Computed values

| compound | space group | case | method | remark | result |
|---|---|---|---|---|---|
| Ga1 P1 S1 Zn1 | #25 | (010) facet | r2SCAN+rVV10 | from the mean of two faces 0.7 eV apart | E_vac − E_CBM (semilocal DFT) 4.28 eV; IE (semilocal DFT) 5.45 eV |
| Ca5 Si3 | #140 | (112) facet | PBEsol | - | workfunction 2.38 eV |